Simulation summary

Crystal & Symmetry & System & Functional & Remark & Result \\
\hline
Er$_{2}$O$_{2}$Te & C2/c, monoclinic & - & r2SCAN meta-GGA & 4f levels left out & calculated band-gap energy 1.9 eV \\
PbNiF$_{6}$ & R$\bar{3}$, rhombohedral & - & Boltzmann equation in r²SCAN & without scattering by spins & κ$_{L}$ anisotropy (max/min) at room temperature from the r²SCAN phonon BTE 1.46; smallest eigenvalue of the κ$_{L}$ tensor at room temperature (r2SCAN-BTE) 4.62 W m-1 K-1; lattice thermal conductivity (κ$_{xx}$ + κ$_{yy}$ + κ$_{zz}$)/3 at room temperature in r2SCAN 5.32 W m-1 K-1 \\
BeCdSn$_{2}$As$_{4}$ & I$\bar{4}$2m, tetragonal & temperature: 300, mass of: Sn, mass: 207.2 & Boltzmann equation in r²SCAN+rVV10, with Sn's mass set to 207.2 & - & orientation-averaged phonon thermal conductivity at room temperature from the Boltzmann transport equation using r²SCAN and a modified mass for one element 13.38 W m-1 K-1; largest eigenvalue of κ$_{lat}$ (r2SCAN, phonon BTE, T = 300 K, one element's mass altered) 14.33 W m-1 K-1; r2SCAN BTE phonon thermal conductivity κ$_{ph}$ in the direction of poorest heat conduction at room temperature, with one element assigned a different mass 11.47 W m-1 K-1; ratio of maximum to minimum directional lattice thermal conductivity at room temperature from the Boltzmann transport equation with r2SCAN and an altered atomic mass for one element 1.25; κ$_{lat}$ (avg., isotopically pure, 300 K, r2SCAN-BTE, mass of one element modified) 14.36 W m-1 K-1; average frequency-normalised phonon broadening at room temperature from Boltzmann transport in r2SCAN with a modified mass for one element 0.54 % \\
TiSn$_{2}$O$_{6}$ & P4$_{2}$/mnm, tetragonal & - & r²SCANh & - & calculated E$_{g}$ (direct) 3.22 eV; calculated band gap with SOC 3.22 eV; crystallographic density D$_{x}$ 6.16 g/cm3; decomposition energy ΔE$_{d}$ (compound minus competing phases) 33 meV atom⁻¹ \\